Simulation summary

Ag2InN2I (space group I-4m2) by PET-OMAD-S (machine-learned potential) (remark: without LO-TO splitting) -> highest zone-center phonon 474 cm⁻¹